Task: estimate the DFT-r2SCAN result for Hf5Pt3Si8 in Pm, No. 6 (lattice fixed to that of Ti5Pt3Si8).
Answer: DOS near EF (about ±0.4 eV) 0.341 states/eV per atom

Q: What does DFT-PBE give for ordered HgSe0.5Te0.5 in Pmmm, No. 47?
A: The DOS near EF (about ±0.4 eV) is 0.470 states/eV per atom.

Task: estimate the DFT (LDA) result for CdPbAs2 in Aem2, No. 39.
Answer: DOS near EF (about ±0.4 eV) 0.189 states/eV per atom

Q: What does DFT-PBEsol give for Ba2LaAg3O6 in P4/mmm, No. 123 ((110) biaxial strain, ε = +4.5%) (remark: doubtful)?
A: The DOS near EF (about ±0.4 eV) is 0.151 states/eV per atom.

Q: What does DFT-PBE give for AlSb in Cmcm, No. 63?
A: The DOS near EF (about ±0.4 eV) is 0.324 states/eV per atom.

Task: estimate the LDA (VWN) result for Bi4NI in P3m1.
Answer: DOS near EF (about ±0.4 eV) 0.361 states/eV per atom

Task: estimate the DFT-PBE result for HfZr5N6 in C2/m (+2% biaxial strain in the (100) plane).
Answer: DOS near EF (about ±0.4 eV) 0.309 states/eV per atom

Q: What does DFT-r2SCAN give for Ta5MoN6 in P-6m2, No. 187?
A: The DOS near EF (about ±0.4 eV) is 0.167 states/eV per atom.

Task: estimate the DFT-PBE result for Ru5Si3 in P6_3/mcm, No. 193 (lattice fixed to that of Fe5Si3).
Answer: DOS near EF (about ±0.4 eV) 0.696 states/eV per atom

Q: What does DFT-PBEsol give for HfNbTi2O8 in Cmm2, No. 35 (under uniaxial strain of -1% in the [100] direction)?
A: The DOS near EF (about ±0.4 eV) is 0.345 states/eV per atom, the spin polarization near the Fermi level is 40.14 %, the highest spin magnetic moment among all atomic sites is 0.296 μ_B, the strain energy is 1.561 meV/atom and the applied uniaxial stress (σ > 0 for tension) is -4.184 GPa.

Q: What does DFT-PBE give for SnPt3SSe7 in P3m1, No. 156 ((0001) biaxial strain, ε∥ = +2.4%, ε⊥ = 0)?
A: The DOS near EF (about ±0.4 eV) is 0.214 states/eV per atom.

Task: estimate the DFT (LDA) result for Re3CuZn4 in Im-3m, No. 229 (lattice fixed to that of Mn3CuZn4).
Answer: DOS near EF (about ±0.4 eV) 0.794 states/eV per atom

Q: What does vdW-DF-cx give for Ta5VC6 in P-3m1, No. 164 (under uniaxial strain of +1.5% in the [11-20] direction)?
A: The DOS near EF (about ±0.4 eV) is 0.367 states/eV per atom.

Task: estimate the DFT-PBEsol result for Mo5B6 in Cmmm, No. 65 ((010) biaxial strain, ε = +2%).
Answer: DOS near EF (about ±0.4 eV) 0.427 states/eV per atom, strain energy 14.32 meV/atom and average in-plane stress (tensile positive) 11.29 GPa

Q: What does DFT-PBE give for WMo2VTe8 in Pm, No. 6 ((001) biaxial strain, ε = +1%)?
A: The DOS near EF (about ±0.4 eV) is 0.367 states/eV per atom.

Task: estimate the DFT (LDA) result for Ga3Al3N4As2 in Pmm2, No. 25 (+2% axial strain along [010] at fixed cross-section).
Answer: DOS near EF (about ±0.4 eV) 0.115 states/eV per atom

Task: estimate the DFT-PBEsol result for SrRuO3 in C2/m.
Answer: DOS near EF (about ±0.4 eV) 0.599 states/eV per atom

Task: estimate the DFT-PBEsol result for Fe6AgSn4 in R-3m, No. 166.
Answer: DOS near EF (about ±0.4 eV) 0.685 states/eV per atom, spin polarization near the Fermi level -33.52 % and highest spin magnetic moment among all atomic sites 2.140 μ_B

Task: estimate the TPSS result for Ru3Co2NiAl6 in Cmmm, No. 65 (lattice fixed to that of Ru3NiPt2Al6).
Answer: DOS near EF (about ±0.4 eV) 0.617 states/eV per atom

Task: estimate the DFT-PBEsol result for CoNi3Si8 in Cmmm, No. 65 (under uniaxial strain of +1.6% in the [010] direction).
Answer: DOS near EF (about ±0.4 eV) 0.197 states/eV per atom, strain energy 1.485 meV/atom and applied uniaxial stress (σ > 0 for tension) 2.203 GPa

Task: estimate the DFT (LDA) result for SnGa4Te7 in P-3m1.
Answer: DOS near EF (about ±0.4 eV) 0.442 states/eV per atom

Task: estimate the DFT-PBEsol result for W5Ge3 in P6_3/mcm, No. 193 ((0001) biaxial strain, ε = +0.75%).
Answer: DOS near EF (about ±0.4 eV) 0.703 states/eV per atom, strain energy 2.658 meV/atom and average in-plane stress (tensile positive) 3.562 GPa

Task: estimate the DFT-r2SCAN result for ZrTiSiGe in Pm, No. 6 (under uniaxial strain of -1.6% in the [010] direction).
Answer: DOS near EF (about ±0.4 eV) 0.372 states/eV per atom

Q: What does DFT-PBEsol give for HfZr6RuN8 in P2/m, No. 10?
A: The DOS near EF (about ±0.4 eV) is 0.332 states/eV per atom.

Q: What does DFT-PBEsol give for TiVO4 in P-421m (+3% biaxial strain in the (100) plane)?
A: The DOS near EF (about ±0.4 eV) is 0.398 states/eV per atom, the spin polarization near the Fermi level is 89.28 %, the highest spin magnetic moment among all atomic sites is 0.955 μ_B and the average in-plane stress (tensile positive) is 8.974 GPa.

Task: estimate the RPBE result for AuCuSn2 in P-3m1, No. 164 ((0001) biaxial strain, ε = +3%).
Answer: DOS near EF (about ±0.4 eV) 0.386 states/eV per atom, strain energy 14.57 meV/atom and average in-plane stress (tensile positive) 3.256 GPa

Q: What does DFT-PBEsol give for Zr4GeSb7 in Pm, No. 6 ((001) biaxial strain, ε = +0.8%)?
A: The DOS near EF (about ±0.4 eV) is 0.311 states/eV per atom, the strain energy is 1.813 meV/atom and the average in-plane stress (tensile positive) is 1.589 GPa.

Q: What does DFT-PBE give for La2NiIn5Ga5 in I-4m2, No. 119 ((001) biaxial strain, ε = -1.6%)?
A: The DOS near EF (about ±0.4 eV) is 0.401 states/eV per atom, the strain energy is 4.374 meV/atom and the average in-plane stress (tensile positive) is -1.621 GPa.

Task: estimate the rev-vdW-DF2 result for TaHf2C2Si in P3m1, No. 156.
Answer: DOS near EF (about ±0.4 eV) 0.321 states/eV per atom

Task: estimate the DFT-PBEsol result for Sr3TiMoO7 in I4mm, No. 107 (under uniaxial strain of -1.6% in the [100] direction).
Answer: DOS near EF (about ±0.4 eV) 0.206 states/eV per atom, strain energy 3.182 meV/atom and applied uniaxial stress (σ > 0 for tension) -4.909 GPa

Task: estimate the DFT-PBEsol result for CrFe2Al in Fm-3m, No. 225 (remark: doubtful).
Answer: DOS near EF (about ±0.4 eV) 0.953 states/eV per atom, spin polarization near the Fermi level 60.67 % and highest spin magnetic moment among all atomic sites 0.897 μ_B

Task: estimate the DFT-PBEsol result for LaB12Sn in P4/mmm, No. 123.
Answer: DOS near EF (about ±0.4 eV) 0.095 states/eV per atom